[GGA-PBE] Ti2Pt2SiGe (#115), +0.8% biaxial strain parallel to (001) (remark: doubtful): electron effective mass = 0.53 m_e
[r²SCAN] TiW (#65): density of states within about 0.2 eV of the Fermi level = 1.312 states/eV per atom, mean Fermi velocity = 4.154 10⁵ m/s
[GGA-PBEsol] Cu2PN2Br (#187), in the unit cell of Cu2VN2Br: density of states within about 0.2 eV of the Fermi level = 0.335 states/eV per atom
[MACE-MPA-0 (machine-learned potential)] TiZn2 (#227): lowest optical phonon at the zone centre (negative if imaginary) = 88.47 cm⁻¹